Formula & Symmetry & Theory & Tuned amount of Fock exchange in the short range [%] & Spread of the Wannier function used for tuning [Å²] \\
\hline
ScAl7N8 & P3m1 & an optimally tuned hybrid (PBE-based) & 25.7 & 1.41 \\
Li3PbBi3ZnCl16 & #3 & an optimally tuned hybrid (PBE-based) & 39.1 & 1.36 \\
zinc-blende magnesium telluride & - & an optimally tuned hybrid (PBE-based) & 41.8 & 2.85 \\
molybdenum trioxide & #161 & an optimally tuned hybrid (PBE-based) & 17.8 & 1.21 \\
MgMoSeO6 & P21212 & an optimally tuned hybrid (PBE-based) & 20.4 & 1.16 \\
TlYO3 & #73 & an optimally tuned hybrid (PBE-based) & 18.7 & 3.60 \\
TlCu3In6GeTeSe12 & #146 & an optimally tuned hybrid (PBE-based) & 25.8 & 0.99 \\
W2Si3O12 & P1 & an optimally tuned hybrid (PBE-based) & 17.6 & 1.16 \\
TlCu3In6GeSe13 & #146 & an optimally tuned hybrid (PBE-based) & 30.9 & 2.60 \\
Cu2GaAlO4 & #164 & an optimally tuned hybrid (PBE-based) & 27.0 & 0.72 \\
Ge11Si3Se20S8 & #16 & an optimally tuned hybrid (PBE-based) & 29.5 & 2.16 \\
CsSnBi & #62 & an optimally tuned hybrid (PBE-based) & 33.1 & 7.52 \\
K3TaNb2(BO3)6 & #2 & an optimally tuned hybrid (PBE-based) & 29.5 & 1.00 \\
MgHgTe2 & #122 & an optimally tuned hybrid (PBE-based) & 31.6 & 8.57 \\
YScH2O2 & #115 & an optimally tuned hybrid (PBE-based) & 38.2 & 1.48 \\
HgGeSe3 & #20 & an optimally tuned hybrid (PBE-based) & 29.8 & 2.44 \\
InGa3N4 & #36 & an optimally tuned hybrid (PBE-based) & 19.3 & 2.06 \\
CaAgTeF & #129 & an optimally tuned hybrid (PBE-based) & 29.9 & 2.93 \\
LiNbO3-type ZnSnO3 & R3c & an optimally tuned hybrid (PBE-based) & 24.3 & 0.98 \\
Na2ZnSiS4 & #7 & an optimally tuned hybrid (PBE-based) & 36.4 & 1.91 \\
HgZnTe2 & #122 & an optimally tuned hybrid (PBE-based) & 29.7 & 4.64 \\
rhombohedral lithium niobate & #161 & an optimally tuned hybrid (PBE-based) & 23.1 & 1.10 \\
Hf2TiS6 & #12 & an optimally tuned hybrid (PBE-based) & 25.4 & 2.43 \\
NH6AsO4 & I-42d & an optimally tuned hybrid (PBE-based) & 31.4 & 3.84 \\